{"compound": "bare Ru(0001)", "system": "reaction Ru(EtCp)2 → C14H17Ru* + H* (by C-H scission; Ru(EtCp)2 = bis(ethylcyclopentadienyl)ruthenium) at a full inhibitor layer of (dimethylamino)trimethylsilane (bound by SiMe3(NMe2) → SiC5H14N* + ½ H2; 1.9 per nm²), 1.57 nm² cell", "method": "optB88-vdW//r2SCAN+rVV10", "remark": "not checked against measurements; the inhibitors move aside, over an unknown barrier", "energy change of reaction from isolated reactants to adsorbed products [eV]": -0.47}
{"compound": "reaction Si(CH3)(N(C(CH3)(NCH(CH3)2))(CH(CH3)2))* → iPr-amd* + SiCH3* on Cu(111)", "system": "iPr-amd: N,N'-diisopropylacetamidinate", "method": "RPBE//rev-vdW-DF2", "remark": "not checked against measurements", "reaction energy relative to isolated adsorbed species, without coadsorbate interactions [eV]": 0.17}
{"compound": "otherwise H-covered Si(110)", "system": "reaction I* + H* → HI(g) (recombinative desorption) at two bonded surface atoms (Si-I and Si-H), 1.25 nm² cell", "method": "HSE06-D3(BJ)//r2SCAN+rVV10", "remark": "not checked against measurements; other bonds change too", "reaction energy including product desorption [eV]": 3.29, "ΔE_rxn (adsorbed products, before desorption) [eV]": 2.74, "product desorption energy [eV]": 0.55}
{"compound": "*H2O → *OH + *H on the Al/Ir-terminated IrAl(110) facet", "method": "optB88-vdW//rev-vdW-DF2", "remark": "not checked against measurements", "reaction energy relative to isolated adsorbed species, without coadsorbate interactions [eV]": -0.61}
{"compound": "surface reaction ZnBr(ads) → Zn(ads) + Br(ads) on Mo(110)", "method": "r2SCAN+rVV10//rev-vdW-DF2", "remark": "this method puts whole depositions too far uphill", "reaction energy relative to isolated adsorbed species, without coadsorbate interactions [eV]": -0.64}
{"compound": "amorphous Al2O3 with 7.2 OH/nm²", "system": "reaction OH* + BuPO3H2 → O2P(OH)Bu* + H2O (BuPO3H2 = butylphosphonic acid), cell footprint 1.11 nm²", "method": "optB88-vdW//r2SCAN+rVV10", "remark": "not checked against measurements; one patch of a glass that a learned potential made; other bonds change too; the path is probably at a poor site; the slab has a lower form", "energy change of reaction from isolated reactants to adsorbed products [eV]": -1.58, "ΔE_rxn (separated reactants → separated products) [eV]": -0.56, "by-product desorption energy [eV]": 1.02}
{"compound": "β-Si3N4(0001) with 6.0 OH/nm² and 6.0 NH/nm²", "system": "reaction O-H* + Mo(NtBu)2(NMe2)2 → O-Mo(NtBu)2(NMe2)* + HNMe2 (Mo(NtBu)2(NMe2)2 = bis(tert-butylimido)bis(dimethylamido)molybdenum), cell footprint 1.50 nm²", "method": "HSE06-D3(BJ)//r2SCAN+rVV10", "remark": "not checked against measurements; the slab has a lower form", "energy change of reaction from isolated reactants to adsorbed products [eV]": -1.72, "ΔE_rxn (separated reactants → separated products) [eV]": -1.39, "by-product desorption energy [eV]": 0.33}
{"compound": "AlH2Cl* ⟶ AlH2* + Cl* at the Al-terminated (110) facet of γ-phase TiAl", "method": "r2SCAN+rVV10//rev-vdW-DF2", "remark": "this method puts whole depositions too far uphill; a bond is so stretched that an adsorbate may be little more than its pieces; the slab's lower magnetic state isn't used", "reaction energy relative to isolated adsorbed species, without coadsorbate interactions [eV]": 0.54}
{"compound": "acac loss from adsorbed SiI2OC(CH3)(CHC(CH3)(O)), giving acac* + SiI2*, on Co/Si-terminated CoSi(100)", "system": "acac: acetylacetonate", "method": "r2SCAN+rVV10//rev-vdW-DF2", "remark": "not checked against measurements; an adsorbate has partly split; the slab's lower magnetic state isn't used", "reaction energy relative to isolated adsorbed species, without coadsorbate interactions [eV]": -0.25}
{"compound": "the reaction CH3NH* → CH2NH* + H* on Si/Ti-terminated C54-TiSi2(131) (axes a < b < c)", "method": "rev-vdW-DF2", "remark": "not checked against measurements", "reaction energy relative to isolated adsorbed species, without coadsorbate interactions [eV]": 0.16}
{"compound": "SiClF* dissociation to SiF* + Cl* over the hexagonal MoSi2(10-11) surface with Si termination", "method": "rev-vdW-DF2", "remark": "not checked against measurements", "reaction energy relative to isolated adsorbed species, without coadsorbate interactions [eV]": -0.35}
{"compound": "Al–ligand bond cleavage on Al-terminated Al3Ti(110) (Al(CH3CH(CH2)CH3)Cl* → AlCl* + CH3CH(CH2)CH3*)", "method": "optB88-vdW//rev-vdW-DF2", "remark": "this method puts whole depositions too far uphill", "reaction energy relative to isolated adsorbed species, without coadsorbate interactions [eV]": 0.48}
{"compound": "WOF4* + BH2* → WOF3* + BH2F* on W(110)", "method": "rev-vdW-DF2", "remark": "this method puts whole depositions too far uphill", "reaction energy relative to isolated adsorbed species, without coadsorbate interactions [eV]": -0.55}
{"compound": "Pt(CH3)3* decomposition to Pt(CH3)2* + CH3* on an Si-terminated PtSi(011) slab with axes labelled so that b < a < c", "method": "optB88-vdW//rev-vdW-DF2", "remark": "this method puts whole depositions too far uphill; a pose with a barely broken bond is lower", "reaction energy relative to isolated adsorbed species, without coadsorbate interactions [eV]": -1.57}
{"compound": "amorphous HfO2 with 6.7 OH per nm²", "system": "reaction O-H* + HfCl4 → O-HfCl3* + HCl at a full inhibitor layer of butylamine (bound by BuNH2 + OH* → C4H10N* + H2O; 4.2 per nm²), less one molecule per cell,, 1.19 nm² cell", "method": "ωB97M-V//r2SCAN+rVV10", "remark": "not checked against measurements; one patch of a glass that a learned potential made", "energy change of reaction from isolated reactants to adsorbed products [eV]": -1.16}
{"compound": "*CHOH → *COH + *H on the Al/Co-terminated CoAl(110) facet", "method": "RPBE//rev-vdW-DF2", "remark": "not checked against measurements", "reaction energy relative to isolated adsorbed species, without coadsorbate interactions [eV]": -1.02}
{"compound": "otherwise clean Si(001)-2×1, with one C atom just under the site", "system": "reaction SiH2Cl* → SiH2* + Cl* (decomposition of an adsorbed fragment; the group's Cl moves to a surface Si atom that is two bonds from its site, and its Si atom bonds to a surface Si atom that is two bonds from its site) at the two atoms of one dimer (Si-SiH2Cl and Si-Cl), 2.36 nm² cell", "method": "rev-vdW-DF2//r2SCAN+rVV10", "remark": "not checked against measurements", "reaction energy for forming the product at the most favourable site found [eV]": -1.01}
{"compound": "2×1-reconstructed clean Si(001) surface at −1.5% biaxial in-plane strain", "system": "reaction In (adatom) + Si (top layer) → In (top layer) + Si (adatom) (an adatom's exchange into the top layer), cell cross-section 2.29 nm² parallel to the surface", "method": "HSE06-D3(BJ)//r2SCAN+rVV10", "remark": "not checked against measurements", "reaction energy (ΔE_rxn) [eV]": 1.07}
{"compound": "Cu2O(100) with 5.6 bridging OH per 100 Å² (model for the native oxide on copper)", "system": "reaction O-[C3H9Si]* + MoCl5 → O-MoCl4* + [C3H9Si]Cl at a full inhibitor layer of (dimethylamino)trimethylsilane (bound by SiMe3(NMe2) + H* → SiC3H9* + C2H7N; 2.8 per nm²), less one molecule per cell,, cell footprint 1.43 nm²", "method": "HSE06-D3(BJ)//r2SCAN+rVV10", "remark": "not checked against measurements; other bonds change too", "energy change of reaction from isolated reactants to adsorbed products [eV]": -1.24, "ΔE_rxn (separated reactants → separated products) [eV]": -0.53}
{"compound": "the reaction chd* → cyclo[CH2CHCHCHCHCH]* + H* on Rh(111)", "system": "chd: 1,3-cyclohexadiene", "method": "r2SCAN+rVV10//rev-vdW-DF2", "remark": "not checked against measurements; the slab's lower magnetic state isn't used", "reaction energy relative to isolated adsorbed species, without coadsorbate interactions [eV]": -0.73}
{"compound": "*CH3C(CH2)OH → *CH3C(CH)OH + *H on the Ni/Si-terminated NiSi(111) facet", "method": "r2SCAN+rVV10//rev-vdW-DF2", "remark": "not checked against measurements", "reaction energy relative to isolated adsorbed species, without coadsorbate interactions [eV]": -0.05}
{"compound": "clean GaP(110)", "system": "reaction Mg (adatom) + Ga (top layer) → Mg (top layer) + Ga (adatom) (an adatom's exchange into the top layer), 1.25 nm² cell", "method": "ωB97M-V//r2SCAN+rVV10", "remark": "not checked against measurements", "reaction energy (ΔE_rxn) [eV]": 0.23, "reaction energy for forming the product at the most favourable site found [eV]": -0.40}
{"compound": "the reaction CH2CCH2* → CH2C* + CH2* on Si-terminated tetragonal WSi2(112)", "method": "rev-vdW-DF2", "remark": "not checked against measurements; the surface itself rearranges", "reaction energy relative to isolated adsorbed species, without coadsorbate interactions [eV]": -0.09}
{"compound": "RuF4* dissociation to RuF3* + F* over the Ru/Si-terminated CsCl-type RuSi(110) slab", "method": "rev-vdW-DF2", "remark": "this method puts whole depositions too far uphill", "reaction energy relative to isolated adsorbed species, without coadsorbate interactions [eV]": -0.65}